cubic InP (space group F-43m, no. 216), Ge_In at the P-core Lomer edge dislocation, Burgers vector 1/2⟨110⟩, line along ⟨110⟩, glide plane (001), core structure: 5/7 ring, one defect per 16.7 Å of line | HSE06 on r2SCAN geometries (remark: the same calculation in r2SCAN missed its lab check in Si; includes the potential of a charged line, which depends on the cell; the crystal between the cell's cores is strongly sheared) | binding energy to the dislocation (positive if they attract, charge +1) 0.61 eV
cubic Ge (space group Fd-3m, no. 227), Pd interstitial at the Lomer dislocation, Burgers vector 1/2⟨110⟩, line along ⟨110⟩, glide plane (001), core structure: 5/7 ring, one defect per 16.1 Å of line | r2SCAN meta-GGA (remark: this method missed its lab check in Si; the clean dislocation would itself be charged; the crystal between the cell's cores is strongly sheared) | binding energy to the dislocation (positive if they attract, charge 0) 1.06 eV
hexagonal SiC (space group P6_3mc, no. 186), B_Si at the Si core of the vacancy-type Frank partial dislocation, polytype 4H, Burgers vector b = 1/4[0001], line sense ⟨11-20⟩, fault lying in (0001), best core structure located, defects 12.3 Å apart along the core | r2SCAN meta-GGA (remark: this method missed its lab check in Si) | binding energy to the dislocation (positive if they attract, Fermi level at mid-gap, charge +1 at the core and -1 in the bulk) 1.10 eV | binding energy to the dislocation (positive if they attract, charge 0) 2.47 eV | binding energy to the dislocation (positive if they attract, charge -1) 1.08 eV
hexagonal GaN (space group P6_3mc, no. 186), Ga-site Y at a c-type TSD, screw dislocation, b = [0001], line parallel to b, lowest-energy core configuration found, 1 defect per 10.4 Å of dislocation length | r2SCAN meta-GGA (remark: this method missed its lab check in Si) | binding energy to the dislocation (positive if they attract, charge 0) 1.56 eV
cubic Si (space group Fd-3m, no. 227), S_Si at the 60° perfect dislocation, Burgers vector 1/2⟨110⟩, line along ⟨110⟩, glide plane (111), core structure: glide set, with a 5/7 ring and its core atoms paired along the line, one defect per 15.4 Å of line | dielectric-dependent r2SCAN hybrid on r2SCAN geometries (remark: the same calculation in r2SCAN missed its lab check) | binding energy to the dislocation (positive if they attract, Fermi level at mid-gap, charge 0 at the core and +1 in the bulk) 1.81 eV
GaAs (space group F-43m), C on As's site at the As core of the Frank partial of vacancy type, Burgers vector 1/3⟨111⟩, line along ⟨110⟩, fault plane (111), lowest core structure found, one defect per 16.0 Å of line | dielectric-dependent r2SCAN hybrid on r2SCAN geometries (remark: the same calculation in r2SCAN missed its lab check in Si; includes the potential of a charged line, which depends on the cell) | binding energy to the dislocation (positive if they attract, charge -1) 0.58 eV